DFT results

optB88-vdW//rev-vdW-DF2 gives bond scission in adsorbed CHCHCHCHCH yielding CHCHCHCCH* + H* on the Ni/Si termination of NiSi(010) (Miller indices for b < a < c) (remark: the same calculation in rev-vdW-DF2 missed its lab check; the surface itself rearranges) an activation barrier relative to the adsorbed reactant of 1.28 eV.
r2SCAN+rVV10 gives the ligand transfer F* + Si(CH3)4 → CH3* + SiF(CH3)3, which hands CH3 to a top Al atom (originally bonded to 5 F) on AlF3 in the amorphous phase (1.39 nm² cell) (remark: this method missed its lab check on barriers; a lower path may exist; one site of one small amorphous model) an energy barrier from the adsorbed state of 1.95 eV, an ETS relative to the separated reactants of 1.25 eV and an energy barrier of the back reaction from the adsorbed products of 1.34 eV.
ωB97M-V//ωB97X-D3(BJ) predicts that the gas-phase protolysis RuCp2 + HCl → RuCpCl + CpH (remark: this method missed its lab check on transition metals' reaction enthalpies) has an enthalpy of reaction at 298 K of 196.3 kJ/mol, a Gibbs free energy change for the reaction at 100 °C and 1 bar of 164.4 kJ/mol, a Gibbs free energy change for the reaction at 200 °C and 1 bar of 156.4 kJ/mol, a Gibbs free energy change for the reaction at 300 °C and 1 bar of 148.7 kJ/mol and a Gibbs free energy change for the reaction at 400 °C and 1 bar of 141.1 kJ/mol.
harmonic transition-state theory on optB88-vdW//rev-vdW-DF2 gives decomposition of adsorbed CCCCO to adsorbed CCC and adsorbed CO on the Mo(110) surface (remark: the same calculation in rev-vdW-DF2 missed its lab check on barriers) a log10(kf/s⁻¹) at 200 °C of 7.2, a log10(kf/s⁻¹) at 300 °C of 8.3, a log10(kf/s⁻¹) at 400 °C of 9.1 and a log10 of the reverse rate coefficient in s⁻¹ per surface site at 300 °C, for unit coverages of the reacting species of 3.3.
r²SCAN gives a bismuth-for-aluminum substitution in corundum (alumina) a QTAIM charge of the Bi atom with the defect in the +2 charge state of 2.68 e, a QTAIM charge of the Bi atom with the defect in the +1 charge state of 2.28 e, a QTAIM charge of the Bi atom with the defect in the 0 charge state of 1.99 e, a QTAIM charge of the Bi atom with the defect in the -1 charge state of 1.38 e and a QTAIM charge of the Bi atom with the defect in the -2 charge state of 0.73 e.
r2SCAN+rVV10 gives polar orthorhombic (Pca21) HfO2 with La on 6.25% of the cation sites and compensating vacancies on 1.56% of the O sites (stress-free, one quasi-random Hf30La2O63 cell, uniform polarization reversal with the polar and spacer layers swapping roles) (remark: this method missed its lab check; another path to the same state is lower; real films switch at far lower fields) an Ec,int from the path's maximum slope, forward direction of 15.1 MV/cm and an intrinsic Ec from the steepest slope of the path (backward) of 10.8 MV/cm.
r2SCAN on r2SCAN+rVV10 geometries predicts that a free-standing (101) slab of tetragonal (P42/nmc) ZrO2 with 6 cation layers (indexed on a 3.6 × 3.6 × 5.2 Å cell, bare, doped with 1 Si for Zr per 45 Å² cell, dopants in the outermost cation layer) (remark: the same calculation in r2SCAN+rVV10 missed its lab check) has a dopant segregation energy referenced to the film's central layers (negative when segregation is favoured) of -0.152 eV per Si.
LAK on r2SCAN geometries gives an O atom (bonded to 3 In and 1 Zn at 1.97 to 2.32 Å) in a-InGaZnO4 (cooling rate 270 K/ps) (defect-free, quenched sample 4) (remark: such values missed their lab check; a learned potential made the glass) an electric quadrupole coupling constant C_Q of the O-17 nucleus of 2.10 MHz.
r2SCAN+rVV10 gives initially bare amorphous HfO2, after adsorbing 15.1 HCl per nm² (1.20 nm² cell) (remark: a rebuilt layer, which a real surface needn't reach; from a provisional projection; one patch of a glass that a learned potential made) an ICOHP_avg,before of retained Hf–O back bonds for surface Hf that ends up bonded to 1 added Cl of -5.26 eV and an avg. ICOHP (Hf–O back bonds, intact), after modification, surface Hf bound to 1 added Cl of -4.85 eV.
r²SCAN gives the hydrogen interstitial in beta-silicon nitride (P63/m, no. 176) (net spin 0 μB at charge +1 and 1 μB at charge 0, in a metastable form at charge +1) (remark: a lower electronic state was found; one charge is never the lowest (negative U); one vibration describes it poorly; such barriers missed their lab check, and real ones can be far lower) a hole capture barrier Eb (classical, CCD, initial charge state q = 0) of 0.28 eV.
GGA-PBEsol predicts that LuIrGe (Pnma) (r2SCAN structure, axes b < a < c) has a ballistic conductance per unit area across the (001) plane of 0.218 ×10¹⁵ S/m², a ballistic conductance per unit area across the (100) plane of 0.197 ×10¹⁵ S/m², a ballistic conductance per unit area across the (010) plane of 0.259 ×10¹⁵ S/m², a ballistic conductance per unit area across the (110) plane of 0.244 ×10¹⁵ S/m², a ballistic conductance per unit area across the (101) plane of 0.220 ×10¹⁵ S/m² and a ballistic conductance per unit area across the (011) plane of 0.268 ×10¹⁵ S/m².
HSE06 on r2SCAN geometries gives crystalline silicon (Fd-3m) with 9.2×10²⁰ cm⁻³ of boron impurities occupying 1.85% of the lattice sites (periodic array of neutral dopants, at the undoped r2SCAN lattice, no spin-orbit coupling) (remark: this method missed its lab check) a theoretical shift in band-gap energy when the undoped host is given as many holes, balanced by a uniform negative background charge of -0.014 eV, a Drude effective mass of the pure host with as many valence-band holes on a homogeneous negative background of 0.372 m_e and a bare plasma frequency ωp of the pristine host at equal hole density in a uniform neutralising background of 1.85 eV.
PBEsol (partly with r2SCAN force constants) + T-matrix and Boltzmann transport gives the iron interstitial in diamond (carbon) (charge -1, 1 unpaired electron, no free-carrier scattering) (remark: the same calculation in r2SCAN missed its lab check on dopants that give free carriers; leaves out scattering by the defect's spin or reorientation; rough, as its spin state depends on the k-points; sensitive to a small gap between the defect's levels) a defect concentration nd that lowers κL by 10% at 300 K of 6.8e+17 cm^-3 and a defect concentration nd that lowers κL by 50% at 300 K of 8.4e+18 cm^-3.
HSE gives interstitial N in Dy2O3 (Ia-3) (remark: a lower state may be missing; this method missed its lab check on levels) a FWHM at 300 K of the luminescence from hole capture by a centre of charge -1 of 0.82 eV.
DD-PBE0 gives self-trapped holes (a peroxide at charge +2) in amorphous In-Ga oxide (In:Ga = 3:1) (mean over sites at the top of the valence band, Fermi level at the conduction band minimum, against the perfect film) (remark: a learned potential made the glass; not checked against measurements, and a related check on crystals missed) a defect formation energy, q = +2 of 2.97 eV.
RPBE//rev-vdW-DF2 gives *Ir(CO) → *Ir + *CO on Ir(211) an activation barrier relative to the adsorbed reactant of 0.52 eV.
DD-r2SCAN gives a zirconium-site vacancy in baddeleyite (zirconia) (net spin 1 μB at charge -3 and 0 μB at charge -4) (remark: one charge is never the lowest (negative U); the host also self-traps holes; such values missed their lab check) a vertical emission energy for recombination of a valence band hole with the defect in charge state -4 of 0.78 eV and a Franck-Condon photoionization energy for hole release from charge -3 of 3.92 eV.
ωB97X-D3(BJ) gives gaseous GaMe2(SH)⁻ (doublet, anion of: dimethyl(sulfanyl)gallium) a zero-point energy EZP of 2.155 eV.
r2SCAN+rVV10 gives the reaction Si-C + H2O → Si-OH + H-C of one molecule with one Si-C bond in amorphous SiCN:H dielectric whose H atomic fraction is 21% (represented by Si46N32C26H28) (lowest found in a search over such bonds) (remark: this method missed its lab check on reaction energies; the glass is a bond-switching model; this glass's gap and easiest reactions may be those of defects) a ΔEr with respect to the isolated gas molecule and the empty glass host (exothermic if < 0) of -1.85 eV.
rev-vdW-DF2 predicts that the reaction Zn(Me-amd)(C2H5)* → Zn(C2H5)* + Me-amd* on Ru(0001) (Me-amd: N,N'-dimethylacetamidinate) (remark: this method missed its lab check; no saddle, as the path falls straight to the products; a reactant or product has no intact minimum) has a highest energy on the proposed pathway, relative to the vapour-phase reactant of -3.30 eV.
scalar-relativistic LDA predicts that an isolated pair of neutral La and Ta atoms (lowest electronic state found, classical scattering by the repulsive part of the potential, by centre-of-mass energy) (remark: not checked against measurements) has a transport cross section at 100 eV of 5.47 Å², a transport cross section at 300 eV of 3.65 Å², a transport cross section at 1000 eV of 2.13 Å² and a transport cross section at 3000 eV of 1.21 Å².
HSE06 (relaxed in HSE06) + transition-state theory with r2SCAN prefactors predicts that V_O in amorphous Ga-Zn-O (Ga:Zn = 5:1 at. ratio) (174-atom sample no. 7) (remark: a learned potential made the glass; not checked against measurements) has a log₁₀(D / cm² s⁻¹) in charge state +2 at 100 °C of -19.5, a log₁₀(D / cm² s⁻¹) in charge state +2 at 200 °C of -15.8, a log₁₀(D / cm² s⁻¹) in charge state +2 at 300 °C of -13.4 and a log₁₀(D / cm² s⁻¹) in charge state +2 at 400 °C of -11.8.
HSE06-D3(BJ)//r2SCAN+rVV10 gives the reaction NiI* + Cl* → Ni vacancy + NiClI(g) at a top Ni atom (originally bonded to 5 Cl) on NiCl2 surface with (10-14) orientation (1.44 nm² cell) (remark: not checked against measurements) an etch product desorption energy of 3.34 eV.
r2SCAN+rVV10//rev-vdW-DF2 predicts that *NH2 + *O → *NH + *OH on Rh(211) (remark: the same calculation in rev-vdW-DF2 missed its lab check; the slab's lower magnetic state isn't used) has a transition-state energy relative to the separately adsorbed reactants of 1.07 eV.
HSE gives a cobalt-for-silicon substitution in zincblende SiGe (an ordered alloy, net spin 1 μB at charge 0 and 2 μB at charge -1) (remark: may be a broken-symmetry spin state) an E(0/-1) - E_VBM of 0.32 eV and an E_CBM - E(0/-1) of 0.77 eV.
rev-vdW-DF2 predicts that a layer of atomic N on the Si-terminated tetragonal MoSi2(112) surface (4.8 N atoms/nm²) (remark: this method missed its lab check on pure metals) has a mean adsorption energy per N atom (N taken from gaseous NH3 minus 3/2 H2, negative if exothermic) of -0.01 eV.
r²SCAN gives an O atom (neighbours Ga at 1.90 Å (which has 4 O), In at 2.04 Å (4 O), In at 2.21 Å (6 O), In at 2.48 Å (6 O); 3.36 Å from the defect) at an O vacancy (charge +1; the missing O was bonded to 3 In and 1 Ga; nearest metals In at 1.9 Å, In at 2.1 Å, Ga at 2.2 Å, In at 2.7 Å and Ga at 3.3 Å) in In-Ga-O in the amorphous phase (In:Ga at. ratio 2:1) (remark: a learned potential made the glass; this form is never the stable one in HSE06) a s contribution to the local spin moment in the PAW sphere of 0.005 electrons and a p-orbital spin population in the atom's PAW sphere of 0.049 electrons.
r²SCAN gives a defect pair of a nitrogen-for-oxygen substitution and the hydrogen interstitial in zircon-type hafnium silicate (charge +2, C1 symmetry, local vibrational mode: the 4th highest of 4, in a phonon gap) (remark: its lab check passed, but had no case like this) a Δω_harm (H→D at the defect) of -14.6 cm-1, a ratio of harmonic wavenumbers before and after replacing the H atom in the defect with deuterium of 1.020, an isotopic shift in harmonic frequency on replacing the defect's ¹⁴N with ¹⁵N of -9.9 cm-1 and a ¹⁶O → ¹⁸O isotope shift of the harmonic frequency for an O atom 1.51 Å from the defect N atom of -14.9 cm-1.
a collision-limit estimate on r2SCAN-D4//PBE0-D3(BJ) gives the gas-phase reaction NbO(NEt2)3 → NbO(NEt2)2 + NEt2 (remark: not checked against measurements) a log10 k∞ (s⁻¹), upper bound, 200 °C of -15.5, a log10 k∞ (s⁻¹), upper bound, 300 °C of -9.2 and a log10 k∞ (s⁻¹), upper bound, 400 °C of -4.8.
RPBE on r2SCAN+rVV10 geometries gives one Zn atom on free-standing monolayer GaS with one S vacancy in the upper face (remark: not checked against measurements; a trap on the path costs more to leave) a crossing barrier from the upper face to the lower face, with the landed adatom as initial state of 1.61 eV and a ΔE‡ for upward passage through the sheet, relative to the landing site on the lower face of 1.59 eV.
r2SCAN+rVV10 on rescaled PBEsol geometries predicts that the type-B ledge (close-packed, with a triangular microfacet as its riser) on the (111)-oriented surface of copper (Fm-3m, no. 225) (unreconstructed, one layer high, from the vicinal (221) surface with terraces 7.3 Å wide) (remark: such dipoles came out smaller than the few measured ones) has an electric dipole moment of one repeat length of step (positive for work function change ΔΦ < 0) of 0.154 D.
LAK on r2SCAN geometries gives an O atom (bonded to 3 In and 1 Ga at 1.84 to 2.32 Å) (the lower in coupling of 2 such) in amorphous multicomponent oxide with In, Ga and Zn cations in a mole ratio of 10:1:1 (defect-free, quenched sample 1) (remark: such values missed their lab check; a learned potential made the glass) an electric quadrupole coupling constant C_Q of the O-17 nucleus of -2.46 MHz.